Crystal	Space group	Case	Theory	Remark	Ionization energy [eV]
SnSeTe (100) surface	C2/m	5.8 Å film	DFT-PBEsol	-	5.56
ordered Hf0.6Zr0.4S0.8Se1.2	-	2D form	DFT-HSE06	-	6.36
PtBa2As2 (010) surface	C2/m	4.3 Å film	DFT-HSE06	-	2.77
MgSnO2	Ama2	(010) surface, 9.3 Å film	DFT-r2SCAN	-	4.47
PbSn5Te6	C2/m	(010) surface, 20.1 Å film	DFT-HSE06	-	4.58
ReTl2Cl2Br4 (001) surface	C2/m	5.9 Å film	optB88-vdW	not the ground state	5.66
Tl2Na3Br5 (100) surface	C2/m	6.3 Å film	HSE03+SOC	-	6.69
Sr2SbBr (101) surface	I41/amd	11.6 Å film	HSE12	-	3.42
NpO2F2	R-3m	2D form, 1 layer	DFT-HSE06	-	9.63
KFrCl2 (11-20) surface	R-3m	4.7 Å film	HSE12s+SOC	-	6.84
CuAsO2	-	2D form	DFT-r2SCAN	-	4.54
Zn2BeTe3 (100) surface	Imm2	10.4 Å film	PBEsol+D3	-	5.24
GaInSe3	P21/m	2D form, 4 layers	HSE12	-	6.73
Pt2S3Se	P2/m	sheet, 2 layers	optB88-vdW	-	5.66
ordered In0.5Al0.5As0.5Sb0.5 (11-20) surface	P3m1	6.5 Å film	DFT-PBEsol	-	5.05
LiCrSe2	R-3m	(11-20) surface, 7.3 Å film	HISS	-	5.76
CrAsSe (001) surface	P213	9.0 Å film	DFT-r2SCAN	-	5.08
MgCd2Se3	P-3m1	(10-10) surface, 10.3 Å film	DFT-r2SCAN	-	5.17
In2SbBi	I-42d	(110) surface, 4.7 Å film	DFT-HSE06	-	4.90
HgCa2Br6	C2/m	2D form, 1 layer	HSE12s+SOC	-	7.99
Sn2O3	R-3	sheet, 2 layers	r2SCAN+rVV10	-	5.61
Ga6PAs5 (010) surface	Cm	6.0 Å film	DFT-PBEsol	-	5.09
TlYGeBr6 (11-20) surface	P312	14.4 Å film	DFT-r2SCAN	-	6.74
MgFr2F4 (100) surface	I4/mmm	10.5 Å film	DFT-HSE06	-	6.99